According to r2SCAN+SOC, a (1 0 0)-oriented YRuSi surface [P4/nmm] (slab thickness = 14.6 Å) has a vacuum work function of 3.72 eV.

According to r²SCAN, neutral copper on the silver site (site 2 of 2) in Au12Ag3Cu [P4/mmm] (32 atoms per supercell) has an average outward breathing displacement of the defect's nearest neighbours of -0.042 Å and a largest atomic shift in the host crystal of 0.065 Å.

According to GGA-PBEsol, Ba2Zn [I4/mmm] has an atomic volume of 40.2 Å^3/atom.

At the MACE-MPA-0 (machine-learned potential) level, a (0 0 1)-oriented epsilon-Au3In surface (slab thickness = 5.1 Å) shows a surface formation energy of 0.37 J/m^2.

According to PET-OMat-S (machine-learned potential), Cd substituting for Pt (10-fold site) in Pt2Ge [P31m] (1 in 18) has an energy of substitution of 1.13 eV.

According to vdW-DF3-opt1, a (010) film of Ca2PtP (about 9 Å thick (on the ordered crystal's own axes)) has a D(E) averaged from about 0.2 eV below to about 0.2 eV above E_F of 0.497 states/eV per atom.

At the LC-ωPBE level, an indium substitutional on magnesium in MgV2O6 [C2/c] (substituted fraction x = 1/4) shows a computed widest band gap in the vicinity of the Fermi level of 4.746 eV, a net spin magnetisation per cell of 1 Bohr magnetons and a maximum spin magnetic moment on a single atom of 0.358 Bohr magnetons.

According to SG4, a (101)-oriented film of Hf2Ni2Ga (slab thickness of about 12 Å, surface indexed in the ordered cell) has a vacuum work function of 3.52 eV.

At the HSE level, a nickel substitutional on cobalt in Hf3Co2Zn3 [P31m] (substituted fraction x = 1/6) shows an energy of substitution of -0.66 eV.

According to HSE, a (10-10)-oriented CoNi3 surface [R-3m] (slab thickness = 4.9 Å) (remark: doubtful: it includes the strain energy of another functional's geometry) has a surface formation energy of 1.66 J/m^2.

At the r2SCAN+SOC level, a (11-20)-oriented NiAuIn2 surface [P-3m1] (slab thickness = 6.2 Å) (remark: doubtful) shows a D(E) averaged from about 0.2 eV below to about 0.2 eV above E_F of 0.470 states/eV per atom.

According to r2SCAN+SOC, an arsenic substitutional on germanium (site 1 of 2) in ordered Y4Ge2.5Sn0.5 [I-4] (substituted fraction x = 1/10) has an energy of substitution of -1.04 eV.

At the r²SCAN level, a neutral arsenic vacancy in ordered Ga0.75Al0.25P0.5As0.5 [Fmm2] (relative to the pure elements, supercell of 32 atoms) shows a formation energy of 3.76 eV.

According to HSEsol, a copper substitutional on cadmium (site 4 of 5) in Cd5ZnSTe5 [P3m1] (substituted fraction x = 1/15) has a computed widest band gap in the vicinity of the Fermi level of 1.248 eV and a computed HOMO-LUMO energy gap ΔE_HL of 0.000 eV.

According to optB86b-vdW, ScAlN2 [P-4m2] has an elastic-constant Debye temperature T_D of 604.5 K.

According to HSE, the (100) surface of RhCo5Ni2 [Pmmn] (8.1 Å film) has a vacuum work function of 4.46 eV.